Simulation summary

At the HSE06 ΔSCF on r2SCAN+rVV10 geometries level, a C atom (bonded to 3 H and C) of intact adsorbed EtSH on clean β-Ga2O3(010) surface (surface coverage 0.73 nm⁻²) (remark: its lab check passed, but had no case like this; the surface is metastable, as it has a lower form; at best metastable, as a reacted form is lower) shows an EB(C 1s) (adsorbate-free surface E_vac = 0, calibrated to one experimental line) of 290.98 eV.
According to r2SCAN ΔSCF on r2SCAN+rVV10 geometries, a C atom (in CH3; bonded to 3 H, and to Zn of the surface) of reacted InMe3 (split into C2H6In (on F and O) and CH3 (on Zn)) on wurtzite ZnO(10-10) face after fluorination to 11.9 F atoms per nm² (surface coverage 0.75 nm⁻²) (remark: its lab check passed, but had no case like this; the surface is metastable, as it has a lower form; other products may be lower) has an EB(C 1s) (adsorbate-free surface E_vac = 0, calibrated to one experimental line) of 289.89 eV.
According to PBEsol ΔSCF on r2SCAN+rVV10 geometries, a C atom (in C2H6AlO; bonded to 3 H and Al) of the adsorbed product of the step O-AlMe2* + N2O → O-AlMe(OMe)* + N2 (earlier: AlMe3 monomer binds at O-H and loses Me as CH4) on (101) surface of α-cristobalite SiO2 with a single-silanol density of 4.9 nm⁻² (surface coverage 0.61 nm⁻²) (remark: its lab check passed, but had no case like this; the product may have lower forms) has an EB(C 1s) (adsorbate-free surface E_vac = 0, calibrated to one experimental line) of 289.19 eV.
At the r2SCAN ΔSCF on r2SCAN+rVV10 geometries level, a C atom (in C11H24HfN3; bonded to H, 2 C and Hf; one of 5 alike) of reacted HfCp(NMe2)3 (turned into C11H24HfN3 (with H from the slab, on O)) on Si3N4(0001) (β phase, OH: 6.0 nm⁻², NH: 6.0 nm⁻²) (surface coverage 0.67 nm⁻²) (remark: its lab check passed, but had no case like this; the surface is metastable, as it has a lower form; other products may be lower) shows an EB(C 1s) (adsorbate-free surface E_vac = 0, calibrated to one experimental line) of 289.68 eV.
At the r2SCAN ΔSCF on r2SCAN+rVV10 geometries level, a C atom (in a molecule with no bond to the surface; bonded to O and Ru; one of 3 alike) of intact adsorbed tricarbonyl(1,3-cyclohexadiene)ruthenium on hydroxylated α-Al2O3(0001) slab carrying 15.3 bridging OH groups per square nanometer of surface (surface coverage 0.73 nm⁻²) (remark: its lab check passed, but had no case like this; less sure, as electrons probably drifted into a level that the hole pulls down) shows an EB(C 1s) (adsorbate-free surface E_vac = 0, calibrated to one experimental line) of 292.14 eV.
According to r2SCAN ΔSCF on r2SCAN+rVV10 geometries, a C atom (bonded to O and W, and to N of the surface; C-O 1.29 Å, C-W 2.20 Å, C-surface N 1.44 Å) of intact adsorbed W(CO)6 on bare, unpassivated (10-10) AlN (surface coverage 1.08 nm⁻²) (remark: its lab check passed, but had no case like this; at best metastable, as a reacted form is lower; a bond of the surface opens; less sure, as electrons probably drifted into a level that the hole pulls down) has an EB(C 1s) (adsorbate-free surface E_vac = 0, calibrated to one experimental line) of 291.20 eV.
According to PBEsol ΔSCF on r2SCAN+rVV10 geometries, a C atom (in a molecule with no bond to the surface; bonded to 3 H and Si; 1.5 Å above the adsorbate-free surface's top heavy atom) of intact adsorbed SiMe3(OMe) on Ru(0001) slab with an ordered (2×2) overlayer of O adatoms in threefold hcp positions (¼ monolayer) (surface coverage 0.99 nm⁻²) (remark: its lab check passed, but had no case like this) has a binding energy of the C 1s photoemission line (zero at the Fermi level, calibrated using one measured line) of 283.80 eV.
According to r2SCAN ΔSCF on r2SCAN+rVV10 geometries, a C atom (bonded to 3 H and C; 2.5 Å above the adsorbate-free surface's top heavy atom) of intact adsorbed acetylacetone (enol) on monoclinic HfO2(001) hydroxylated to 7.6 bridged OH groups/nm² (surface coverage 0.95 nm⁻²) (remark: its lab check passed, but had no case like this; at best metastable, as a reacted form is lower) has an EB(C 1s) (adsorbate-free surface E_vac = 0, calibrated to one experimental line) of 290.11 eV.
At the HSE06 ΔSCF on r2SCAN+rVV10 geometries level, a C atom (bonded to 3 H and C; one of 2 alike) of intact adsorbed acetylacetone (enol) on bare, unpassivated (110) In0.5Ga0.5As (surface coverage 0.69 nm⁻²) (remark: its lab check passed, but had no case like this; the alloy is an ordered stand-in; less sure, as electrons probably drifted into a level that the hole pulls down) shows an EB(C 1s) (adsorbate-free surface E_vac = 0, calibrated to one experimental line) of 290.43 eV.
At the r2SCAN ΔSCF on r2SCAN+rVV10 geometries level, a C atom (bonded to 3 H and N; C-N 1.46 Å) of intact adsorbed Sn(NMe2)4 on clean m-ZrO2(-111) (surface coverage 0.75 nm⁻²) (remark: its lab check passed, but had no case like this) shows an EB(C 1s) (adsorbate-free surface E_vac = 0, calibrated to one experimental line) of 290.69 eV.
At the HSE06 ΔSCF on r2SCAN+rVV10 geometries level, a C atom (bonded to 3 H and Si; one of 2 alike) of intact adsorbed SiMe2(NMe2)2 on bare, unpassivated (100) MgO (surface coverage 0.71 nm⁻²) (remark: its lab check passed, but had no case like this) shows an EB(C 1s) (adsorbate-free surface E_vac = 0, calibrated to one experimental line) of 289.51 eV.
At the RPBE ΔSCF on r2SCAN+rVV10 geometries level, a C atom (bonded to 2 C and O, and to Al of the surface) of intact adsorbed hexafluoroacetylacetone (enol) on clean Al(111) surface (surface coverage 0.91 nm⁻²) (remark: its lab check passed, but had no case like this) shows a binding energy of the C 1s photoemission line (zero at the Fermi level, calibrated using one measured line) of 286.07 eV.
According to r2SCAN ΔSCF on r2SCAN+rVV10 geometries, a C atom (in C2H6N; bonded to 3 H and N; one of 2 alike) of the adsorbed product of the step Sn(NMe2)4 → Sn(NMe2)3* + NMe2* on bare, unpassivated (100) TiN (surface coverage 0.86 nm⁻²) (remark: its lab check passed, but had no case like this; the product may have lower forms; the hole is probably overscreened in this small cell) has a binding energy of the C 1s photoemission line (zero at the Fermi level, calibrated using one measured line) of 286.20 eV.
According to r2SCAN ΔSCF on r2SCAN+rVV10 geometries, a C atom (bonded to O, and to Ga of the surface) of intact adsorbed CO on bare, unpassivated (110) GaAs (surface coverage 0.74 nm⁻²) (remark: its lab check passed, but had no case like this; less sure, as electrons probably drifted into a level that the hole pulls down) has an EB(C 1s) (adsorbate-free surface E_vac = 0, calibrated to one experimental line) of 292.23 eV.
According to PBEsol ΔSCF on r2SCAN+rVV10 geometries, a C atom (bonded to 3 H and C; one of 3 alike) of intact adsorbed GaEt3 on clean Co(0001) surface (surface coverage 1.19 nm⁻²) (remark: its lab check passed, but had no case like this; at best metastable, as a reacted form is lower) has a binding energy of the C 1s photoemission line (zero at the Fermi level, calibrated using one measured line) of 284.16 eV.
At the LAK ΔSCF on r2SCAN geometries level, an added C atom (bonded to 1 Ti at 1.95 Å and 3 Hf at 2.07 to 2.19 Å; 2.1 Å into the monoclinic HfO2(010) from the electrode's outer plane) at interstitial C (2.1 Å into the monoclinic HfO2(010) from the electrode's outer plane) in a stack of TiN(001)–monoclinic HfO2(010)–TiN(001) sandwich structure (remark: atoms' shifts narrowly missed their lab check; one small model of the interface; the stack has a lower, rebuilt form; includes a wider rearrangement of the stack; atoms move off their sites; the oxide's binding energies are probably too high) shows a C 1s CEBE (zero at EF, scale calibrated to one measured line) of 280.97 eV.
At the PBEsol ΔSCF on r2SCAN+rVV10 geometries level, a C atom (in C4H10O3P; bonded to 2 H and 2 C; one of 2 alike) of reacted BuPO3H2 (split into C4H10O3P (on Mo) and H (on O)) on O-covered Mo(110) (0.50 ML, threefold sites, 2×1) (surface coverage 0.55 nm⁻²) (remark: its lab check passed, but had no case like this; other products may be lower) shows a binding energy of the C 1s photoemission line (zero at the Fermi level, calibrated using one measured line) of 285.10 eV.
At the RPBE ΔSCF on r2SCAN+rVV10 geometries level, a C atom (in C2H6Al; bonded to 3 H and Al, and to Cu of the surface) of the adsorbed product of the step AlMe3 → AlMe2* + Me* on clean Cu(110) surface (surface coverage 0.93 nm⁻²) (remark: its lab check passed, but had no case like this; the product may have lower forms) shows a binding energy of the C 1s photoemission line (zero at the Fermi level, calibrated using one measured line) of 283.74 eV.
According to HSE06 ΔSCF on r2SCAN+rVV10 geometries, a C atom (in C8H19N2Ta; bonded to N and 3 C) of the adsorbed product of the step O-H* + O-Ta(NtBu)(NEt2)2* → (O)2Ta(NtBu)(NEt2)* + HNEt2 (earlier: Ta(NtBu)(NEt2)3 binds at O-H and loses NEt2 as HNEt2) on InGaZnO4 (amorphous, 6.9 surface OH per nm²) (surface coverage 0.86 nm⁻²) (remark: its lab check passed, but had no case like this; one small patch, and a learned potential made the glass; the surface is metastable, as it has a lower form; the product may have lower forms) has an EB(C 1s) (adsorbate-free surface E_vac = 0, calibrated to one experimental line) of 290.15 eV.
According to HSE06 ΔSCF on r2SCAN+rVV10 geometries, a C atom (bonded to 3 H and C; one of 2 alike) of intact adsorbed iPrOH on bare, unpassivated (111) Cu2O (surface coverage 0.81 nm⁻²) (remark: its lab check passed, but had no case like this; another termination may be more stable; the surface is metastable, as it has a lower form; includes a rearrangement of the slab) has an EB(C 1s) (adsorbate-free surface E_vac = 0, calibrated to one experimental line) of 290.34 eV.
At the PBEsol ΔSCF on r2SCAN+rVV10 geometries level, a C atom (bonded to 3 H and N; C-N 1.44 Å) of intact adsorbed SiH(NMe2)3 on bare C54-TiSi2(001) (coverage 0.64 per nm²) (remark: its lab check passed, but had no case like this; the thin slab distorts; the surface is metastable, as it has a lower form) shows a binding energy of the C 1s photoemission line (zero at the Fermi level, calibrated using one measured line) of 286.20 eV.
At the PBEsol ΔSCF on r2SCAN+rVV10 geometries level, a C atom (in a molecule with no bond to the surface; bonded to H, C and N; C-C 1.37 Å, C-N 1.37 Å) of intact adsorbed imidazole on Si(100)-(2×1), with one OH and one H on each dimer, and every OH on the same side of the row (coverage 0.85 per nm²) (remark: the surface is metastable, as it has a lower form) shows an EB(C 1s) (adsorbate-free surface E_vac = 0, calibrated to one experimental line) of 291.04 eV.
At the PBEsol ΔSCF on r2SCAN+rVV10 geometries level, a C atom (bonded to 3 H and C; one of 2 alike) of intact adsorbed iPrOH on clean Pt(111) surface (surface coverage 0.94 nm⁻²) shows a binding energy of the C 1s photoemission line (zero at the Fermi level, calibrated using one measured line) of 284.02 eV.
According to r2SCAN ΔSCF on r2SCAN+rVV10 geometries, a C atom (bonded to H and 2 C, and to C of the surface; one of 3 alike) of intact adsorbed pyridine on clean diamond(100) in the symmetric-dimer (2×1) structure (surface coverage 0.99 nm⁻²) has an EB(C 1s) (adsorbate-free surface E_vac = 0, calibrated to one experimental line) of 290.55 eV, a C 1s core-level shift with respect to the substrate line of -0.40 eV, an initial-state contribution to the C 1s core-level shift relative to the substrate peak of -0.87 eV and a relaxation contribution to the C 1s chemical shift with respect to the substrate peak of 0.47 eV.
At the r2SCAN ΔSCF on r2SCAN+rVV10 geometries level, a C atom (in CH3O; bonded to 3 H and O) of the adsorbed product of the step MeOH → OMe* + H* (MeOH dissociates at a bond to H) on W(110), with half a layer of O in threefold hollows (2×1) (coverage 0.88 per nm²) (remark: its lab check passed, but had no case like this; the product may have lower forms) shows a binding energy of the C 1s photoemission line (zero at the Fermi level, calibrated using one measured line) of 286.11 eV.
At the PBEsol ΔSCF on r2SCAN+rVV10 geometries level, a C atom (in CH3; bonded to 3 H, and to Ge of the surface) of reacted GaMe3 (split into C2H6Ga (on Ge) and CH3 (on Ge)) on Ge(100)-(2×1), with one H on each dimer atom (coverage 0.78 per nm²) (remark: its lab check passed, but had no case like this; other products may be lower) shows an EB(C 1s) (adsorbate-free surface E_vac = 0, calibrated to one experimental line) of 289.00 eV.
At the r2SCAN ΔSCF on r2SCAN+rVV10 geometries level, a C atom (bonded to H, 2 C and Hf; one of 5 alike) of intact adsorbed HfCp(NMe2)3 on bare NiSi(010), in the setting Pnma, whose b is the shortest axis (coverage 0.44 per nm²) (remark: its lab check passed, but had no case like this; the thin slab distorts; the surface is metastable, as it has a lower form; a charge-transfer final state, so the main line may lie higher) shows a binding energy of the C 1s photoemission line (zero at the Fermi level, calibrated using one measured line) of 285.30 eV.
According to r2SCAN ΔSCF on r2SCAN+rVV10 geometries, a C atom (in C6H17HfN2O; bonded to 2 H, N and C; one of 2 alike) of the adsorbed product of the step O-Hf(NEtMe)3* + H2O → O-Hf(NEtMe)2(OH)* + HNEtMe (earlier: Hf(NEtMe)4 binds at O-H and loses NEtMe as HNEtMe) on hydroxylated hexagonal La2O3(0001) (10.0 OH/nm²) (surface coverage 0.83 nm⁻²) (remark: its lab check passed, but had no case like this; one of several forms of this termination; the surface is metastable, as it has a lower form; the product may have lower forms; a little less sure, as it converged slowly) has an EB(C 1s) (adsorbate-free surface E_vac = 0, calibrated to one experimental line) of 289.40 eV.
At the r2SCAN ΔSCF on r2SCAN+rVV10 geometries level, a C atom (in C5H16NSi, which has no bond to the surface; bonded to 3 H and Si; C-Si 1.87 Å) of reacted SiMe3(NMe2) (turned into C5H16NSi (with H from the slab, with no bond to the surface)) on OH-terminated GaN(0001) with H2O replacing OH on one in four of the top Ga atoms (surface coverage 0.95 nm⁻²) (remark: its lab check passed, but had no case like this; the slab has an unscreened polarization field; the surface is metastable, as it has a lower form; the slab's own field lowers the top's lines by roughly 0.2 eV against the substrate's; other products may be lower) shows an EB(C 1s) (adsorbate-free surface E_vac = 0, calibrated to one experimental line) of 290.75 eV.
According to PBEsol ΔSCF on r2SCAN+rVV10 geometries, a C atom (in C6H15O3Ti; bonded to 2 H, O and C; one of 3 alike) of the adsorbed product of the step O-H* + Ti(OEt)4 → O-Ti(OEt)3* + EtOH on hydroxyl-covered anatase TiO2(001) with a terminal OH density of 4.7 × 10¹⁴ cm⁻² (surface coverage 0.78 nm⁻²) (remark: its lab check passed, but had no case like this; the real surface's full reconstruction is left out; the product may have lower forms) has an EB(C 1s) (adsorbate-free surface E_vac = 0, calibrated to one experimental line) of 291.78 eV.